Calculated properties

Q: What does r2SCAN+rVV10 give for Pb substituting for Na in NaTl2MnCl6 (space group I4/m) (1 in 5)?
A: The net spin magnetic moment per cell is 21 μ_B and the highest spin moment of any atom is 3.971 μ_B.

Q: What does DFT (PBEsol) give for a neutral vacant Na site (site 1 of 2) in Na$_2$CdPbO$_4$ (space group P2/m, monoclinic) (supercell size: 32 atoms)?
A: The net spin magnetic moment per cell is 1 μ_B and the highest spin moment of any atom is 0.129 μ_B.

Task: estimate the rMS-RPBEl result for a neutral vacant Mg site in Mg$_2$HfO$_4$ (space group Fd$\bar{3}$m, cubic) (supercell size: 28 atoms).
Answer: net spin magnetic moment per cell 2 μ_B and highest spin moment of any atom 0.376 μ_B

Q: What does MS1 give for Al substituting for Sn in Sr4HgSn2 (space group R-3m) (1 in 8) (remark: doubtful)?
A: The net spin magnetic moment per cell is 1 μ_B and the highest spin moment of any atom is 0.065 μ_B.

Task: estimate the r2SCAN+rVV10 result for P substituting for Se (next to 3 Cd and 1 Zn) in Cd3Zn5S5Se3 (space group Pm) (1 in 6) (remark: doubtful: the moment doesn't fit the electron count, so bands are partly filled on this k-mesh).
Answer: net spin magnetic moment per cell 0.778 μ_B and highest spin moment of any atom 0.240 μ_B

Q: What does HSE06 hybrid DFT give for Pt-site Cu in BaSrPt (space group F$\bar{4}$3m, cubic) (1 out of 8) (remark: doubtful)?
A: The net spin magnetic moment per cell is 0.500 μ_B and the highest spin moment of any atom is 0.026 μ_B.

Q: What does DFT (PBEsol) give for a neutral Mn interstitial in RaMnTeO6 (space group P312) (27-atom cell)?
A: The net spin magnetic moment per cell is 15.93 μ_B and the highest spin moment of any atom is 4.095 μ_B.

Task: estimate the r2SCAN+D3(BJ) result for La-site Ca (8-fold site) in LaTaN$_2$O (space group Pmc2$_1$, orthorhombic) (1 out of 8).
Answer: net spin magnetic moment per cell 1 μ_B and highest spin moment of any atom 0.173 μ_B